[r2SCAN ΔSCF on r2SCAN+rVV10 geometries] bare Ru(0001) slab, Si atom (bonded to F and 3 C) of intact adsorbed SiMe3F, θ = 0.99 nm⁻² (remark: not checked against measurements; at best metastable, as a reacted form is lower; the hole is probably overscreened in this small cell): core-level Si 2p3/2 binding-energy shift (relative to Si bonded to F and 3 C in gaseous SiMe3F, after adding the adsorbate-free surface's work function) = -0.44 eV, final-state (screening) part of the Si 2p3/2 shift (relative to Si bonded to F and 3 C in gaseous SiMe3F, after adding the adsorbate-free surface's work function) = -1.72 eV
[RPBE + Boltzmann transport] CaNiN (P42/mmc) (remark: the same calculation in r2SCAN missed its lab check): a-axis electron mean free path at 295 K, ρλ/ρph = 32.8 nm, electron mean free path in the c direction at 295 K, as the ρλ product over the electron-phonon resistivity = 29.3 nm, current-weighted electron MFP along a at 295 K = 33.9 nm, c-axis electron mean free path at 295 K (current-weighted average) = 31.9 nm
[B3LYP-D4/C-PCM with no outer waters] aqueous species Ir(NH3)3(H2O)3³⁺, singlet with an octahedral ligand arrangement: highest harmonic vibrational frequency = 3771 cm^-1
[r2SCAN meta-GGA] a-InGaZnO (In:Ga:Zn = 2:1:1), O atom (bonded to 3 In and 1 Ga; 3.40 Å from the defect) at an O vacancy holding one H (charge +1; as H on metal; the missing O was bonded to 3 In and 1 Zn; nearest metals In at 1.9 Å, In at 2.2 Å, In at 2.3 Å, Ga at 3.5 Å and Zn at 3.5 Å) (remark: such values missed their lab check; a learned potential made the glass; includes a lasting rearrangement of the glass): C_Q(¹⁷O) = -2.61 MHz, EFG asymmetry parameter η = 0.56
[DFT (PBEsol)] Ir, niobium–vacancy pair moving on the iridium sublattice, path: the lowest for long-range travel (remark: a rival form or path lies close; this method missed its lab check): ΔP_min, lowest principal value of the transition-state elastic dipole tensor less the orientational average of the ground-state one (P > 0 for expansion) = -4.4 eV, intermediate principal component of the activation elastic dipole, saddle point minus orientation-averaged ground state (positive if it expands the crystal) = 6.4 eV, ΔP_max, largest principal elastic dipole of the transition state after subtracting the orientation-averaged ground-state dipole (positive for dilatation of the crystal) = 21.1 eV
[scalar-relativistic MP2] free pair of neutral molybdenum and xenon atoms, head-on approach along the lowest potential curve found, at the stated c.m. energy (remark: not checked against measurements): r_min at 3000 eV = 0.512 Å
[HSE06 on r2SCAN geometries] Ga2O3 (C2/m), β-gallia-type structure, axes b < c < a, β = 104°, in uniaxial strain normal to (001), lateral lattice held (remark: not checked against measurements; in r2SCAN an instability sets in before the peak): σ_ideal (uniaxial strain, est. at r2SCAN ε_peak) = 27.8 GPa
[PBE0-D3(BJ)//ωB97X-D3(BJ)] gas-phase DEA pathway of W(CO)3(N2) with W(CO)2(N2)⁻ as the ionic fragment and CO as the neutral fragment (remark: not checked against measurements): thermodynamic threshold (T = 0 K) = 0.83 eV
[r2SCAN meta-GGA] ZnTe (F-43m), Al substituting for Zn at the (111) coherent twin boundary, rotational twin, defect charge q = +1 (remark: not checked against measurements): dopant segregation energy at the site closest to the fault plane, taken from the side of the polar fault with the lower dopant energy, negative values meaning segregation is favored = -0.001 eV, dopant segregation energy at the most favorable site near the fault, taken from the side of the polar fault with the lower dopant energy, negative values meaning segregation is favored = -0.003 eV
[RPBE on rescaled r2SCAN geometries] Al (Fm-3m), (111) cleavage through a layer of substitutional Re on Al sites, rhenium sheet concentration 3.63/nm², equivalent to 1 in every 4 primitive planar cells, neutral supercell, split at an interlayer distance of 2.30 Å (remark: the same calculation in r2SCAN missed its lab check): change in relaxed ideal work of fracture per Re atom (energy at the new surface minus that in the bulk, negative if embrittling) = 0.62 eV, relative change in relaxed work of separation with respect to the pure crystal = 23.0 %
[r2SCAN meta-GGA] underdense amorphous InGaZnO4 of density 5.24 g/cm³, H atom (of a hydroxyl; nearest O at 0.973 and 2.17 Å; its O has In at 2.17 Å (which has 6 O), In at 2.17 Å (6 O)) at interstitial H (charge +1; as a hydroxyl; nearest metals In at 2.4 Å, In at 2.6 Å, Ga at 2.9 Å, Ga at 3.0 Å and Zn at 3.2 Å) (remark: such values missed their lab check, which had only other elements; a learned potential made the glass): electric quadrupole coupling constant C_Q of the ²H nucleus = 0.279 MHz, EFG asymmetry parameter η = 0.05
[r2SCAN + Boltzmann transport with a constant relaxation time] ZrPd2 (I4/mmm), r2SCAN-relaxed structure (remark: this method missed its lab check on Hall coefficients for a constant mean free path; the lattice has imaginary phonons at 295 K in one or more functionals; the mean Hall coefficient's sign depends on the scattering that is assumed; so anisotropic that a polycrystal's value can lie far from the mean): ordinary low-field Hall coefficient RH for B ∥ a at 295 K (negative for electrons) = -4.59 ×10⁻¹⁰ m³/C, normal Hall coefficient at 295 K in a weak magnetic field parallel to c (negative for n-type conduction) = 0.613 ×10⁻¹⁰ m³/C, ordinary Hall coefficient R0 in the weak-field limit at 295 K, averaged over directions (negative for electron-like carriers) = -2.86 ×10⁻¹⁰ m³/C
[transition-state theory on rev-vdW-DF2//r2SCAN+rVV10] amorphous HfO2 with 6.7 OH/nm², reaction Ta(NMe2)5 → Ta(NMe2)4* + NMe2* (with one of the surface's OH pulled off it and onto the Ta, so that the unit has no bond to the surface; Ta(NMe2)5 = pentakis(dimethylamido)tantalum), 1.19 nm² supercell, gas pressure 10 Pa (remark: this method missed its lab check on sticking probabilities; a lower, reacted state exists; a product has no bond to the surface, and might desorb; crowded by its periodic images; one patch of a glass that a learned potential made; the product can fall back, so it assumes a further step that takes 1 s; with estimated vibrations): log10(r_net / s⁻¹) per site at 150 °C, competing reactions neglected = -8.4, log10(r_net / s⁻¹) per site at 250 °C, competing reactions neglected = -9.9, log10(r_net / s⁻¹) per site at 350 °C, competing reactions neglected = -11.0, log10(r_net / s⁻¹) per site at 450 °C, competing reactions neglected = -11.7
[LAK + Landauer transport] (20-21)[1-210] symmetric tilt grain boundary in AlB2-type TiB2 (remark: the same calculation in r2SCAN missed its lab check on pure metals' clean boundaries): areal resistance = 5.26 fΩ m², 1 − T̄ (T̄ = mean electron transmission probability) = 65.1 %, Landauer conductance per unit area = 0.1237 ×10¹⁵ S/m²
[PBEsol ΔSCF on r2SCAN+rVV10 geometries] silicon (100) surface (2×1) whose dimers each carry one hydrogen atom and one OH group, with all the groups on the same side of the row, B atom (in BCl2; bonded to 2 Cl, and to O of the surface) of reacted BCl3 (split into BCl2HO (with OH from the slab, with no bond to the surface) and Cl (on Si)), θ = 0.85 nm⁻² (remark: not checked against measurements; other products may be lower): B 1s chemical shift referenced to the boron atom bonded to 3 Cl in the free BCl3 molecule = -2.52 eV
[TASK] O-vacancy defect near the interface of an amorphous Hf0.5Zr0.5O2 film on amorphous SiO2, layer: amorphous Hf0.5Zr0.5O2, distance from interface 1: 0.3 Å, bonded atoms: 1 Si + 1 Zr (remark: one site in one model; a metastable level in HSE06; the same calculation in HSE06 missed its lab check): Et − Ev (+1/0), a-Hf0.5Zr0.5O2 = 2.01 eV
[PBEsol + harmonic transition-state theory on rescaled RPBE geometries and vibrations] Fe (Im-3m), C_{i} diffusion, ferromagnetic state, at 1 bar CH4 and 1 bar H2, dilute-solution approximation, ignoring compound formation (remark: the same calculation in RPBE missed its lab check on diffusivities): log₁₀ of the permeability Φ (atoms m⁻¹ s⁻¹) at 100 °C = -6.4, log₁₀ of the permeability Φ (atoms m⁻¹ s⁻¹) at 400 °C = 8.8, log₁₀ of the permeability Φ (atoms m⁻¹ s⁻¹) at 800 °C = 16.2
[r2SCAN + T-matrix and Boltzmann transport] zinc-blende Ge0.5Si0.5, N_{Ge} defect, 1×10²⁰ cm⁻³ of off-center nitrogen in the -1 charge state, ordered host model, no scattering by free electrons or holes (remark: this method missed its lab check on dopants that give free carriers; the real, disordered material conducts heat much less well; its structure depends on the supercell's size): lattice thermal conductivity reduction at 300 K = 77 %, 1/κ_defective − 1/κ_pristine at 300 K = 26 m K/kW
[PBEsol on HSE06 geometries] monoclinic ZrO2, nearest-neighbor v_{O}–v_{O} pair, charge +1, spin 1/2, on the O site with 4 Zr at a mean 2.21 Å and the O site with 3 Zr at a mean 2.09 Å, about C1 symmetry, nucleus: Zr with 6 O at 2.03 to 2.26 Å, with the most spin (remark: not checked against measurements): quadrupolar coupling constant of ⁹¹Zr = -54.1 MHz
[DFT (PBEsol)] Ag at the Σ5 (210)/[001] symmetric tilt GB in body-centred cubic Mo, one impurity atom per 0.89 nm² (remark: only its sign in r2SCAN was checked against measurements): change in ideal work of separation per segregant atom, Rice-Wang thermodynamic model, segregant at its most favourable site on either fracture surface (negative if embrittling) = -1.54 eV
[transition-state theory on optB88-vdW//r2SCAN+rVV10] bare W(110), Mo(CO)6 adsorbed on a full inhibitor layer of butylamine (bound by BuNH2 → C4H10N* + ½ H2; 6.1 per nm²), 1.48 nm² cell, gas at 10 Pa (remark: not checked against measurements; with estimated vibrations): log10(θ) at adsorption-desorption equilibrium for the intact molecule, 250 °C, reactions ignored = -9.1
[LAK on r2SCAN geometries] amorphous In-Ga-Zn oxide (In:Ga:Zn = 1:1:4), Zn atom (bonded to 4 O; 3.53 Å from the defect) at an O vacancy holding one H (charge -1; as H on metal; the missing O was bonded to 4 Zn; nearest metals Zn at 1.9 Å, Zn at 2.1 Å, Zn at 2.1 Å, Zn at 2.8 Å and Zn at 3.0 Å) (remark: such values missed their lab check; a learned potential made the glass; it may ionize in a larger cell; metals trap two of the electrons, and in HSE06 such forms are almost never as stable as charge +1): zinc-67 quadrupolar coupling C_Q = 27.2 MHz
[HSE06 on r2SCAN geometries] amorphous In-Ga oxide (In:Ga = 2:1), O atom (bonded to 2 In and 1 Ga; 2.96 Å from the defect) at interstitial H (charge +1; as a hydroxyl; nearest metals Ga at 2.3 Å, Ga at 2.5 Å, In at 2.7 Å, In at 3.1 Å and In at 3.3 Å) (remark: such values missed their lab check; a learned potential made the glass; includes a lasting rearrangement of the glass): C_Q(¹⁷O) = 5.34 MHz
[r2SCAN-D4//ωB97X-D3(BJ)] SiBrI2⁺ + Cl + 2e⁻ channel in electron ionization of gaseous SiClBrI2 (remark: not checked against measurements): thermodynamic threshold (T = 0 K) = 11.64 eV
[r2SCAN meta-GGA] Si substituting for W in amorphous WSi2, avg. over sites (remark: not checked against measurements; a learned potential made the glass; the glass settled further at some sites): substitutional formation energy referenced to bulk Si and bulk W = 1.73 eV
[BEEF-vdW on rev-vdW-DF2 geometries] adsorbate-free Cu(111) surface, ordered monolayer of the alkyne C12H5F17 (R-C≡CH → RCC* + ½ H2, R = 1H,1H,2H,2H-perfluorodecyl), packing density 3.04 molecules/nm², 1 per supercell (remark: this kind of calculation missed its lab check; such changes were mostly too negative): work function change upon coating = -0.31 eV
[PBEsol + defect scattering theory] Ni2Si (Pnma), substitutional O (O_Si) in the off-centre configuration (remark: not checked against measurements): isotropic average of the dilute-limit defect resistivity per at.% = 30.0 μΩ cm per at.%
[HSE06 hybrid DFT] 2H-MoS2 (P63/mmc), H_{S} defect (remark: this charge state isn't settled): r_min(H–Mo), charge state q = -2 = 1.98 Å, hydrogen displacement from the lattice site in the -2 charge state = 0.66 Å
[r2SCAN+rVV10] organosilicate glass (SiCOH) with one methyl group to three Si (modelled as Si30C10O55H30), reaction Si-CH3 + HF → Si-F + CH4 of one molecule with one Si-CH3 bond, at one 1.83 Å bond picked for a low product, with the attacked Si bonded to 3 O and 1 C, and the leaving C to 3 H and 1 Si at angles of 110°, 111° and 112° to the bond (remark: not checked against measurements; the glass is a bond-switching model): initial-state energy (molecule next to the bond) referenced to the free gas and the bare glass = -0.14 eV
[harmonic transition-state theory on rev-vdW-DF2] Al-terminated Al3Ta(110): AlH2(N(CH3)3)* -> AlH(N(CH3)3)* + H* (remark: this method missed its lab check on barriers; the saddle is mainly another motion than the bond's breaking): base-10 logarithm of the forward reaction rate constant in s⁻¹ at 200 °C = 6.9, base-10 logarithm of the forward reaction rate constant in s⁻¹ at 300 °C = 8.1, base-10 logarithm of the forward reaction rate constant in s⁻¹ at 400 °C = 9.0
[B2GP-PLYP-D3(BJ)//ωB97X-D3(BJ)] the gas-phase dissociative ionization e⁻ + SnH2(OH)2 → SnH(OH)2⁺ + H + 2 e⁻ (remark: not checked against measurements): thermodynamic threshold (T = 0 K) = 10.64 eV
[ωB97X-D3(BJ)] gaseous RuH(CH3O)(CO)4: magnitude of the dipole moment = 2.24 D